Calculated properties

compound; symmetry; system; theory; remark; result
Ag3Co3Sn2; P4mm; -; GGA-PBEsol; -; magnetic moment 0.46 μB per atom
SrNiOTe; Cmcm; at 2 GPa; GGA-PBEsol; doubtful: the average over energy may be far from the value at the Fermi level itself, and can even change the other way; density of states within about 0.2 eV of the Fermi level 0.360 states/eV per atom
RhCuAl; P3m1; -; GGA-PBE; -; volume 13.8 Å³ per atom
ordered CdW₀.₅Mo₀.₅O₄; P2; -1.2% uniaxial strain along [001]; HSE; -; theoretical smallest direct gap 3.989 eV